Simulation summary

According to HSE06 on r2SCAN geometries, an O atom (bonded to 2 In, 1 Ga and 1 Zn; 3.15 Å from the defect) at an O vacancy holding two H (charge +2; as one H on metal and a hydroxyl; the missing O was bonded to 3 In and 1 Ga; nearest metals In at 2.1 Å, In at 2.2 Å, Ga at 2.3 Å, In at 2.4 Å and Ga at 3.4 Å) in amorphous InGaZnO4 (a-InGaZnO4) (remark: such values missed their lab check; a learned potential made the glass) has an electric quadrupole coupling constant C_Q of the O-17 nucleus of -1.61 MHz.

According to HSE06 on r2SCAN+rVV10 geometries, the 180° domain wall on (010) in polar orthorhombic (Pca21) ZrO2 (with the tetragonal pattern reversed and the polar layers in register, which is locally Pbca, strained across the polar axis by 0% along a and +1.5% along b) (remark: not checked against measurements) has a DW energy of 13.4 mJ/m² and a wall-migration energy barrier for a single step of the entire wall, with O moving across the cation plane of 238.1 mJ/m².

At the LDA level, perovskite BaTiO3 ((001) film at +3% biaxial strain, space group Amm2, pseudocubic axes a ≤ b, single domain at 0 K and fixed strain) (remark: the same calculation in r2SCAN+rVV10 missed its lab check; the cell is polar, so this may be a frozen ferroelectric's response) shows an average static permittivity ⟨ε_s⟩ of 41.6, a zero-frequency dielectric constant for E ⊥ film plane of 66.5, an ε_s along a of 29.1, a static permittivity ε_b of 29.1 and a static permittivity ε_c of 66.5.

According to HSE, C on O's site next to F on O's site in β-Ga2O3 [C2/m] (charge 0, spin 1/2, on the O site with 3 Ga at a mean 1.91 Å and the O site with 3 Ga at a mean 1.87 Å, about C1 symmetry, nucleus: O with 3 Ga at 1.80 to 1.98 Å, 2.89 Å from the atom with the most spin) (remark: this charge is never the stable one) has a smallest-magnitude principal value of the ¹⁷O hyperfine tensor of -14.8 MHz, a ¹⁷O principal hyperfine coupling constant (middle by magnitude) of -14.8 MHz, a largest-magnitude principal value of the ¹⁷O hyperfine tensor of -30.6 MHz and an A_iso^core(¹⁷O) of 4.02 MHz.

At the GGA-PBEsol level, Au2Al [Pnma] (r2SCAN structure, axes b < a < c) shows a ballistic conductance per unit area across the (111) plane of 0.551 ×10¹⁵ S/m².

According to RPBE, a single Mo adatom on W(110) with Au in a quarter of its top layer (remark: the same calculation in r2SCAN+rVV10 missed its lab check on metal adatoms; the added element's arrangement is assumed) has an E_ads (vs. isolated atom, negative = bound) of -4.977 eV.

At the PBE0-D3(BJ)//ωB97X-D3(BJ) level, gaseous WCl2(NH2)⁺ (triplet, cation of: amidodichlorotungsten) (remark: the singlet is spin-contaminated, so the true gap may differ much; a ground state's spin is unsure) shows a ΔE(triplet → singlet) excluding zero-point energy of 0.17 eV.

According to DD-PBE0 on HSE06 geometries, the Cu interstitial next to O-site C in α-quartz SiO2 [P3221, #154] (charge +1, spin 1, about C1 symmetry) (remark: the ground state is unsure) has a total carbon spin population of 1.11 electrons, a total copper spin population of 0.61 electrons, a total oxygen spin population of 0.22 electrons and a total silicon spin population of 0.06 electrons.

According to harmonic transition-state theory on RPBE//rev-vdW-DF2, the reaction cyclo[CH2CH2CH2CH2CH2]* → cyclo[CH2CH2CH2CH2CH]* + H* on Si-terminated Mo3Si(110) (remark: the barrier may be too low, as DFT didn't follow the whole path; the reactant is unbound in this method, so this means little) has a log10 of the forward rate constant in s⁻¹ at 200 °C of -1.2, a log10 of the forward rate constant in s⁻¹ at 300 °C of 1.0 and a log10 of the forward rate constant in s⁻¹ at 400 °C of 2.5.

According to r²SCAN, Y on Hf's site in HfSiO4 [I41/amd] (in its lowest form at each charge) (remark: not checked against measurements) has a lowest principal value of the elastic dipole tensor for q = -1, E_F = E_VBM (positive = expansive) of 13.4 eV, an intermediate principal value of the force dipole tensor (elastic dipole, positive for dilation of the crystal) in the -1 charge state, E_F at the valence band top of 13.4 eV and a P_max(q = -1, E_F = E_VBM), largest eigenvalue of the elastic dipole tensor (positive = expansion) of 13.8 eV.

According to HSE, Sr on Hf's site in monoclinic HfO2 [P21/c] (net spin 1 μB at charge +1 and 0 μB at charge 0, in a metastable form at charge 0) (remark: from an extrapolated curve; such values missed their lab check) has a lattice relaxation energy in charge state +1, starting from the relaxed structure of charge state 0 of 1.09 eV and a mean number of phonons emitted (Huang–Rhys factor) on relaxing in charge state +1 from the charge 0 geometry of 30.

According to HSE06 on r2SCAN geometries, an O atom (bonded to 2 In and 1 Ga; 3.46 Å from the defect) at interstitial H (charge -1; as H on metal; nearest metals In at 1.8 Å, In at 2.0 Å, Ga at 3.3 Å, Ga at 3.4 Å and Ga at 3.5 Å) in amorphous indium-gallium oxide (3:1 In:Ga) (remark: such values missed their lab check; a learned potential made the glass; usually not the lowest form at this charge; includes a lasting rearrangement of the glass) has an electric quadrupole coupling constant C_Q of the O-17 nucleus of 5.46 MHz.

According to harmonic transition-state theory on r2SCAN+rVV10//rev-vdW-DF2, MoO(OH)Br2* → MoOBr2* + OH* on Mo(110) (remark: the same calculation in rev-vdW-DF2 missed its lab check on barriers; further bonds break past the saddle) has a log10 of the forward rate constant in s⁻¹ at 200 °C of 3.2, a log10 of the forward rate constant in s⁻¹ at 300 °C of 5.0, a log10 of the forward rate constant in s⁻¹ at 400 °C of 6.3 and a log10 of the backward rate constant in site⁻¹ s⁻¹ at 300 °C and unit coverages of 3.6.

At the LAK on r2SCAN+rVV10 geometries level, Ta-doped 2H-WS2 (P63/mmc) with 2% of W sites substituted (3.7×10²⁰ cm⁻³) (bulk layered crystal, periodic array of neutral dopants, at the undoped r2SCAN+rVV10 lattice, no spin-orbit coupling) (remark: the same calculation in HSE06 missed its lab check) shows an optical m* (undoped host, RBA, same hole density p) of 0.692 m_0 and an unscreened plasma energy E_p for an equal density of holes in the frozen band structure of the undoped crystal of 0.856 eV.

According to PBEsol ΔSCF on r2SCAN+rVV10 geometries, a C atom (bonded to 2 H, N and C; one of 2 alike) of gaseous diethylamine (HNEt2) (isolated molecule) has a C 1s core ionization energy (vacuum-level reference, calibrated using one measured peak) of 291.29 eV and a C 1s binding energy shift relative to C bonded to 4 H in gas-phase CH4 of 0.45 eV.

At the PBEsol on HSE06 geometries level, a vacancy of Ge in rutile GeO2 [P42/mnm] (charge -1, spin 1/2, about Cs symmetry) (remark: the state is in doubt) shows a total germanium spin population of 0.00 electrons and a total oxygen spin population of 1.00 electrons.

According to ωB97M-V with measured sublimation enthalpies and rev-vdW-DF2's formation energy of the solid, the deposition of MoSi2(s) from MoCl5(g) and 13/12 Si3H8(g), releasing 5/4 SiCl4(g) and 13/3 H2(g) (remark: this method missed its lab check) has a reaction enthalpy ΔH at T = 298 K of -7.20 eV.

According to GGA-PBEsol, an α-In2Se3-type monolayer of Ga2Se3 (at -2% biaxial strain, in a form with sixfold metals and the middle anion moved along a lattice vector, on the polar form's lattice) (remark: not checked against measurements; the gap closes away from the polar form, so it's sensitive to the k-mesh) has an E − E_polar of 87.14 meV per 5-atom cell.

According to transition-state theory on rev-vdW-DF2//r2SCAN+rVV10, the reaction Ru(EtCp)2 → Ru(EtCp)* + EtCp* (Ru(EtCp)2 = bis(ethylcyclopentadienyl)ruthenium) at a full inhibitor layer of butanal (bound by butanal → C4H7O* + ½ H2; 6.1 per nm²), less one molecule per cell, on bare cobalt(0001) (1.47 nm² cell, gas at 10 Pa) (remark: not checked against measurements; from a constrained structure, not a true saddle; the inhibitors move aside, over an unknown barrier; the reference layer relaxed to a lower form; with estimated vibrations) has a log10 of the forward rate constant from the adsorbed state (s⁻¹) at 250 °C of -56.6.

According to ωB97M-V//ωB97X-D3(BJ), gaseous Mo(C2H4)(CO)2 (name: dicarbonyl(ethylene)molybdenum) (remark: not checked against measurements; a ground state's spin is unsure) has an AIE of 6.99 eV.

According to r²SCAN, a Σ = 11 (77-1)/(-5-57) asymmetrical tilt boundary about the [1-10] axis in f.c.c. aluminum has a radius of the largest empty sphere, measured to the nearest atom center of 2.24 Å.

According to B2GP-PLYP-D3(BJ)//ωB97X-D3(BJ), the gas-phase dissociative ionization e⁻ + SiMe2(CF3) → SiMe(CF3)⁺ + CH3 + 2 e⁻ (remark: not checked against measurements) has a reaction threshold energy from thermochemistry at 0 K of 11.51 eV.

According to r2SCAN ΔSCF on r2SCAN+rVV10 geometries, a Sr atom (bonded to 10 C) of gaseous bis(cyclopentadienyl)strontium (SrCp2) (isolated molecule) (remark: its lab check passed, but lacked some of these elements; its calibration, in a metal, may not carry over) has a Sr 3d5/2 core ionization energy (vacuum-level reference, calibrated using one measured peak) of 139.68 eV.

At the GGA-PBEsol level, perovskite SrTiO3 with 1 Y for Ti and 1 interstitial H in 4 formula units (lowest arrangement found, stress-free, space group P1, pseudocubic axes a ≤ b ≤ c) (remark: not checked against measurements) shows a unit-cell edge length a of 3.893 Å, a cell length b of 3.973 Å, a lattice constant c of 4.142 Å, a unit-cell volume per formula unit (V/Z) of 64.05 Å3, a mean bridging-anion bond angle between neighbouring octahedra of 162.3 ° and a largest departure of a unit-cell angle from 90° of 0.5 °.